First-principles data

When trigonal Fe₄As₂O₉ in P321, #150 is calculated with r2SCAN+U, the volume is 13 Å³ per atom.
We ran the study of adsorption in HSE06+D4 (starting from r2SCAN's structures) on the (100) surface of KTiW3Si8N16 in Amm2 and found that its adsorption energy of O by HSE06+D4 is 2.97 eV.
When BaZn2Ga2N4 in P42/m is calculated with DFT (PBEsol), the volume is 13 Å³ per atom.
We ran r2SCAN+rVV10 on tetragonal cesium cadmium oxide Cs₂CdO₂ in I4/mmm, #139 and found that its shear modulus is 9 GPa and its Young's modulus is 25 GPa.